Simulation summary

PtNi<sub>5</sub> [No. 123], on the lattice of CoNi5
functional: BLYP+SOC
calculated band gap: 0.00 eV

InGa<sub>3</sub>Al<sub>2</sub>N<sub>6</sub> [No. 25]
functional: HSE
calculated band gap: 2.68 eV

RbK3Zn2Se4 [Cm]
functional: RS-DDH
calculated band gap: 3.84 eV

MgB<sub>2</sub>C<sub>2</sub> [No. 58], +5.4% shear strain between [010] and [001]
functional: TASK
calculated band gap: 1.73 eV

NbW<sub>3</sub>Ti<sub>2</sub>C<sub>3</sub> [No. 156]
functional: WC
calculated band gap: 0.00 eV

Rb<sub>2</sub>NaInCl<sub>4</sub> [No. 10]
functional: HSE
calculated band gap: 3.90 eV

HfMoB<sub>2</sub> [No. 38]
functional: HSE03
calculated band gap: 0.00 eV

TiNbAgAl<sub>5</sub> [No. 123]
functional: vdW-DF-C09
calculated band gap: 0.00 eV

RhSn<sub>2</sub> [No. 225], on the lattice of PtSn2
functional: DFT-LDA
calculated band gap: 0.00 eV
observed: unstrained RhSn2 (C16, I4/mcm): band gap = 0 eV (a metal, no gap)

SrGeF6 [Fm-3m], +2.4% biaxial strain in the (111) plane
functional: DD-r²SCANH+SOC
calculated band gap: 13.38 eV

NbWMo<sub>2</sub> [No. 123]
functional: HSE
calculated band gap: 0.00 eV

Ti<sub>6</sub>Ga<sub>2</sub>O [No. 225]
functional: r²SCAN
remark: doubtful: the gap is so narrow that the bands may be crossed or inverted
calculated band gap: 0.13 eV

Ag<sub>2</sub>Al<sub>2</sub>SSe<sub>3</sub> [No. 5]
functional: DSH
calculated band gap: 3.08 eV

SrZnC<sub>2</sub>N<sub>4</sub> [No. 63]
functional: WC
calculated band gap: 2.97 eV

TeSe<sub>2</sub> [No. 5], -1.6% uniaxial strain along [010]
functional: rVV10
remark: doubtful: it relaxed to a cell whose proportions differ from the given one's by over 8%
calculated band gap: 0.34 eV

TaZr2 [P6/mmm]
functional: r²SCAN+SOC
calculated band gap: 0.00 eV